DFT results

When the (10-10) surface of NaIrS2 [P-3m1] (15.7 Å film) is calculated with r2SCAN, the surface formation energy is 0.92 J/m^2.